Computed values

We ran MACE-MPA-0 (machine-learned potential) on a Sn<sub>Pt</sub> center in tetragonal diplatinum silicide (1 in 16) (remark: doubtful: it relaxed to a cell whose proportions differ from the given one's by over 8%) and found that its substitution energy is 2.45 eV. We ran PBEsol on a Va<sub>Al</sub><sup>0</sup> center in MgAg<sub>6</sub>Al [P4/mmm] (32-atom cell) and found that its density of states within about 0.4 eV of the Fermi level is 0.293 states/eV per atom. When the (110) facet of Ti<sub>4</sub>CuGa<sub>5</sub> [P4/m] (17.5 Å film) is calculated with r2SCAN, the density of states within about 0.2 eV of the Fermi level is 0.654 states/eV per atom. We ran HSE06 on SrAgVTe<sub>3</sub> [P2<sub>1</sub>/m] (remark: doubtful) and found that its calculated band gap is 0.31 eV. When a Nb<sub>Zr</sub> center in ZrTiAu<sub>6</sub> [C2/m] (1 in 4) is calculated with r2SCAN, the density of states within about 0.4 eV of the Fermi level is 0.586 states/eV per atom. We ran r2SCAN on a Ga<sub>Hg</sub> center (site 3 of 3) in Cd<sub>2</sub>Hg<sub>3</sub>Zn<sub>2</sub>Te<sub>7</sub> [P1] (1 in 6) and found that its lattice constant a is 4.549 Å, its lattice constant b is 10.18 Å, its lattice constant c is 11.15 Å, its mean distance from the doped site to its 4 nearest neighbours is 2.734 Å and its change in volume per atom is -0.188 %. We ran AM05 on a Mg<sub>Ag</sub><sup>0</sup> center in BaMg<sub>2</sub>Ag<sub>4</sub> [I4/mmm] (28-atom cell) and found that its density of states within about 0.4 eV of the Fermi level is 0.404 states/eV per atom. We ran rev-vdW-DF2 on the (110) facet of Nb<sub>2</sub>Sn<sub>3</sub> [Cmce] (11.2 Å film) and found that its density of states within about 0.2 eV of the Fermi level is 0.567 states/eV per atom.